Q: What does r2SCAN give for VMnCo₄S₈ (R3m) (remark: doubtful: it includes the strain energy of another functional's geometry)?
A: The formation energy is -0.56 eV/atom.

Q: What does r2SCAN+SOC give for NbHfPt2S8 (C2/m) (remark: doubtful: it includes the strain energy of another functional's geometry)?
A: The formation energy is -0.97 eV/atom.

Task: estimate the PET-OMat-S (machine-learned potential) result for Ta₁₀Si₆C (P3̄1m).
Answer: formation energy -0.61 eV/atom

Q: What does HSE06 give for CoNiGe (I4mm) (remark: doubtful: it relaxed to a cell whose proportions differ from the given one's by over 8%)?
A: The formation energy is -0.13 eV/atom.

Q: What does r2SCAN+D3(BJ) give for Re₂SnS₅Te (P3m1)?
A: The formation energy is -0.21 eV/atom.

Task: estimate the vdW-DF3-opt1 result for AgLiRb₂Br₂Cl₂ (Pmm2) (remark: doubtful: it includes the strain energy of another functional's geometry).
Answer: formation energy -1.64 eV/atom

Q: What does rev-vdW-DF2 give for BiAs₅Se₆Te₃ (P3m1)?
A: The formation energy is -0.08 eV/atom.

Q: What does r2SCAN+D3(BJ) give for Mo2ZrSnS8 (Amm2) (remark: doubtful: it includes the strain energy of another functional's geometry)?
A: The formation energy is -0.81 eV/atom.

Q: What does optPBE-vdW give for ZnCuIrMg (Pmmm)?
A: The formation energy is -0.26 eV/atom.

Q: What does PET-OMat-S (machine-learned potential) give for HfZrNb2N4 (P3m1) (remark: doubtful: it includes the strain energy of another functional's geometry)?
A: The formation energy is -1.02 eV/atom.

Task: estimate the HSE06 result for Co2PtMn (Pmmm) (remark: doubtful: it includes the strain energy of another functional's geometry).
Answer: formation energy 0.09 eV/atom

Task: estimate the r2SCAN result for Ga₅P₂AsSb₂ (I4̄m2).
Answer: formation energy -0.33 eV/atom

Q: What does r2SCAN+rVV10 give for AgNb₂ (P4/nmm)?
A: The formation energy is 0.13 eV/atom.

Q: What does PET-MAD-S 1.6 (machine-learned potential) give for Ta2P (I4/mcm)?
A: The formation energy is -0.67 eV/atom.

Task: estimate the r2SCAN result for Al₄CuNi₂ (C2/m).
Answer: formation energy -0.27 eV/atom

Task: estimate the SCAN+rVV10 result for PbPtO3 (Cmcm).
Answer: formation energy -0.98 eV/atom

Task: estimate the PET-MAD-S 1.6 (machine-learned potential) result for Zr₆GeSb₂ (P6̄2m) (P-62m order with 42% unlike pairs).
Answer: formation energy -0.72 eV/atom

Task: estimate the PBEsol result for W₃CAs (Cmcm).
Answer: formation energy 0.13 eV/atom

Q: What does PBEsol give for Ta₄WC₅ (R3m)?
A: The formation energy is 0.03 eV/atom.

Q: What does HSE06 give for La₂Cs₂TeSe₃ (P3m1)?
A: The formation energy is -1.94 eV/atom.

Task: estimate the r2SCAN result for HgBaKSb (P4̄3m).
Answer: formation energy -0.81 eV/atom

Q: What does PBEsol give for CoNi (R-3m)?
A: The formation energy is 0.01 eV/atom.

Task: estimate the r2SCAN result for In₅Sb₃S (P6₃/mcm).
Answer: formation energy -0.09 eV/atom

Q: What does r2SCAN-L give for Ga₃Ni₄Ca (R3̄m) (remark: doubtful: it includes the strain energy of another functional's geometry)?
A: The formation energy is -0.34 eV/atom.

Task: estimate the PBEsol result for CdAgCr₄Se₈ (F4̄3m).
Answer: formation energy -0.44 eV/atom

Task: estimate the PBEsol result for HgCdCu₄I₈ (Amm2).
Answer: formation energy -0.44 eV/atom

Task: estimate the HSE06 result for Au₄MgAs₂ (P4₂/mnm) (remark: doubtful: it includes the strain energy of another functional's geometry).
Answer: formation energy -0.02 eV/atom

Task: estimate the N12 result for MnRhZr₄ (I422).
Answer: formation energy -0.30 eV/atom

Task: estimate the SevenNet-0 (machine-learned potential) result for Cu₁₅Co (P6̄m2).
Answer: formation energy 0.04 eV/atom

Q: What does PET-OMat-S (machine-learned potential) give for AgCo₄Nb₃ (P3m1)?
A: The formation energy is 0.30 eV/atom.

Q: What does rev-vdW-DF2 give for CrPTe3 (C2/m)?
A: The formation energy is -0.01 eV/atom.

Task: estimate the PBEsol result for Hf₄Sr₄O₁₁ (Amm2) (remark: doubtful: two programs disagree under PBEsol).
Answer: formation energy -3.33 eV/atom